compound & space group & experimental value & functional & shear modulus [GPa] & Young's modulus (Y) [GPa] \\
\hline
Ta2MoIr & No. 225 & - & DFT-r2SCAN & 122 & 319 \\
NaMgAs & No. 216 & - & DFT-r2SCAN & 30 & 74 \\
Zn2SiO5 & No. 44 & - & r²SCAN+rVV10 & 31 & 84 \\
CoO2 & C2/m & - & r²SCAN+U & 50 & 133 \\
8H-SiC & - & SiC (phase not stated): shear modulus 186 GPa, Young's modulus 480 GPa (whisker) & DFT-r2SCAN & 203 & 469 \\
Cu2Ga2TeS3 & No. 5 & - & r²SCAN+rVV10 & 35 & 92 \\
TiV15O24 & No. 1 & - & r²SCAN+U & 92 & 243 \\
Ba3Ni6V2O8(AsO4)4 & No. 1 & - & DFT-r2SCAN & 45 & 111 \\
K4Zr5O12 & P-3m1 & - & DFT-r2SCAN & 60 & 158 \\
V2RuPt & No. 65 & - & DFT-PBEsol & 127 & 330 \\
Zr2TiN2 & No. 166 & - & DFT-r2SCAN & 86 & 224 \\
beta-ZrNCl & - & - & r²SCAN+rVV10 & 27 & 69 \\
Li2W2O7 & No. 2 & - & r²SCAN+U & 30 & 79 \\
Mn2InGe & No. 107 & - & DFT-r2SCAN & 45 & 111 \\
KAlO2 & No. 227 & - & DFT-r2SCAN & 41 & 108 \\
Mn2TiGa & No. 123 & - & DFT-r2SCAN & 74 & 180 \\
Cs2KSbBr6 & Fm-3m & - & DFT-r2SCAN & 5 & 14 \\
Nb2Pt3 & No. 139 & - & DFT-r2SCAN & 107 & 281 \\
Fe9Co2 & C2/m & - & DFT-r2SCAN & 86 & 225 \\
Mg2InPN4 & No. 31 & - & DFT-r2SCAN & 84 & 213 \\
ScMn6GaGe5 & No. 187 & - & DFT-r2SCAN & 92 & 224 \\
TiSnSb & No. 70 & - & DFT-r2SCAN & 54 & 134 \\
(CH6N3)(N3O4) & No. 2 & - & r²SCAN+rVV10 & 6 & 18 \\
Rb2CrF6 & No. 139 & - & DFT-r2SCAN & 9 & 24 \\
Sb2C4O5F12 & C2/c & - & r²SCAN+D4 & 7 & 16 \\
Mn2Co21B6 & No. 225 & - & DFT-r2SCAN & 89 & 233 \\
YFe6Ga6 & No. 71 & - & DFT-r2SCAN & 71 & 180 \\
CuTaF6 & No. 132 & - & r²SCAN+rVV10 & 13 & 36 \\
LaNi2Al5 & No. 71 & - & DFT-r2SCAN & 67 & 165 \\
HgBeTe2 & No. 122 & - & DFT-r2SCAN & 25 & 64 \\
ZrAuIn & F-43m & - & DFT-r2SCAN & 56 & 145 \\
Y3NiGaS7 & No. 173 & - & DFT-r2SCAN & 38 & 96 \\